Calculated properties

At the r2SCAN level, Na₄Cd₄P₂BiSb (Pm) (+2.25% shear strain between [100] and [010]) shows an energy relative to the unstrained structure of 0.734 meV/atom and a tangential stress of 0.447 GPa. According to PBEsol, germanium ditelluride (Pa3̄) (remark: doubtful) has an average DOS within approximately ±0.4 eV of the Fermi level of 0.483 states/eV per atom. At the HSE06 level, ordered Al₀.₂₅In₀.₇₅S (C2/m) (Cm order with 0% unlike pairs) (remark: doubtful: it includes the strain energy of another functional's geometry) shows a relative energy vs. Pm ordering of 6.554 meV/atom. At the r2SCAN level, Ga2PAs (P-4m2) (on the lattice of In2PAs) shows an average nearest-neighbour interatomic distance of 2.588 angstrom and an avg. NN distance at the Ga site (4 neighbors) of 2.601 angstrom. At the r2SCAN level, Nb₃Ni₂ (P6₃/mmc) (on the lattice of Nb3Pt2) shows a calculated band gap E_g of 0.0 eV. According to AM05, Ni2CuSn4 (R-3m) has an atomic volume of 19 Å³/atom. At the rVV10 level, C4H8N3O4As (P1) (on the lattice of C4H8N3O4P) (remark: doubtful: two programs disagree under rVV10) shows an orientationally averaged effective hole mass (harmonic average) of 4.983 m_e. At the optPBE-vdW level, FeRuGa (Cm) (remark: not the ground state; doubtful: it includes the strain energy of another functional's geometry) shows a relative energy vs. Amm2 ordering of -29.80 meV/atom. At the HSE06 level, magnesium gallium selenide (P4̄2m) shows a ρ_calc of 4.469 g/cc, an average nearest-neighbour interatomic distance of 2.451 angstrom, an a-axis length of 5.487 angstrom, a c-axis length of 5.919 angstrom and an avg. NN distance at the Ga site (4 neighbors) of 2.431 angstrom. According to PBEsol, Ca₃Cd₂Ge₄ (C2/m) has an average DOS within approximately ±0.2 eV of the Fermi level of 0.217 states/eV per atom. At the PBEsol level, Ir5Cu (P4/mmm) shows an atomic volume of 14 Å³/atom. According to PBEsol+SOC, In₂PbFeCl₆ (R3̄) (-0.8% uniaxial strain along [11-20]) has a magnetic moment per atom of 0.4 Bohr magnetons per atom. According to PET-OMat-S (machine-learned potential), Co₂WAl₂ (I4/mmm) has a lowest q = 0 optical phonon frequency ν_opt (minus sign if imaginary) of 86.04 cm⁻¹. According to PET-OMat-S (machine-learned potential), Y₂Mn₃OsSi₄ (P4̄m2) has a single-crystal elastic constant C44 of 86.42 GPa, a Hill-averaged Poisson ratio of 0.266, a polycrystalline longitudinal sound velocity of 5.979 km/s, a polycrystalline transverse sound velocity of 3.377 km/s and a Debye temperature (elastic) of 443.4 K. According to LDA+U, MgNi₂O₄ (I4₁/a) (spins ferromagnetic) has a magnetic moment per atom of 0.3 Bohr magnetons per atom. At the HISS+SOC level, C₄H₂₀B₄Cl₂N₂O₆ (P1̄) (at 3 GPa) shows a calculated band gap E_g of 6.0 eV.